First-principles data

r2SCAN gives chalcopyrite zinc silicon arsenide (at 0.5 GPa) (remark: without LO-TO splitting) an ω_max(Γ) of 399 cm⁻¹.
PBEsol on HSE06 bands + spin-orbit coupling predicts that TaPtIn (F-43m) has an orientation-averaged mobility of holes at 300 K of 206.6 cm² V⁻¹ s⁻¹.
r2SCAN-L predicts that BaPt2BAs (I4mm) has a near-Fermi-level density of states (DOS, window half-width ≈ 0.2 eV) of 0.565 states/eV per atom.
DD-r2SCANH gives pyroxene-type BiGaO3 (+1.2% uniaxial strain along [001]) a theoretical minimum direct band gap of 3.861 eV.